crystal, symmetry, system, method, remark, quasiparticle mass enhancement factor m*/m_b
FeCo5, "P-3m1, trigonal", "(10-10) face, t_film = 6.8 Å", PBEsol+DMFT, -, 2.633
HfNb2IrO8, "Cmmm, orthorhombic", "(010) face, t_film = 10.2 Å", PBEsol+DMFT, "doubtful: the run may have ended in a false, metastable or unconverged electronic or spin state", 1.001